First-principles data

| Compound | Symmetry | Functional | Remark | Energy relative to the composition-weighted average of Na2PbCdCl6 and Ag2PbCdCl6 in their R3 forms [meV/atom] |
|---|---|---|---|---|
| NaAgPbCdCl6 | R3 | WC | doubtful: it includes the strain energy of another functional's geometry | 0.489 |